Formula & Space group & Case & Theory & Frequency at 50% cumulative lattice thermal conductivity for 100 nm grains [cm-1] & Frequency at 90% cumulative lattice thermal conductivity for 100 nm grains [cm-1] \\
\hline
MgCr5S8 & I-4m2 & at 600 K & r2SCAN meta-GGA & 72 & 188 \\
trigonal GaSiAsSe & P3m1 & for T = 300 K & r2SCAN+rVV10 & 81 & 137 \\
orthorhombic ZnFeAlO4 & Imma & for T = 600 K & r2SCAN+U & 102 & 286 \\
CsMnF4 & P4/n & at 300 K & r2SCAN+U & 109 & 563 \\
triclinic ScPSe2S2 & P-1 & for T = 600 K & r2SCAN+rVV10 & 40 & 116 \\
tetragonal Al2TeO6 & P42/mnm & for T = 300 K & r2SCAN meta-GGA & 157 & 389 \\
triclinic CaCrP2O7 & P-1 & for T = 300 K & r2SCAN+U & 88 & 253 \\
orthorhombic BaMgF4 & Cmc21 & for T = 300 K & r2SCAN meta-GGA & 56 & 309 \\
tetragonal MnAl2Te4 & I-42m & for T = 300 K & r2SCAN+rVV10 & 49 & 107 \\
YScTeO6 & P-31c & at 300 K & r2SCAN meta-GGA & 88 & 228 \\
NiAs-type MgSe & - & for T = 600 K & r2SCAN meta-GGA & 99 & 194 \\
Sr6Sb2AsP & P21/c & at 300 K & r2SCAN+rVV10 & 65 & 152 \\
tetragonal In2SnTe & I-42d & for T = 600 K & r2SCAN+rVV10 & 32 & 82 \\
orthorhombic Ba2ZnSb2 & Cmc21 & for T = 300 K & r2SCAN+rVV10 & 34 & 93 \\
tetragonal AgBO2 & I-42d & for T = 600 K & r2SCAN meta-GGA & 225 & 578 \\
monoclinic CrTeSe4 & C2/m & for T = 300 K & r2SCAN+rVV10 & 61 & 119 \\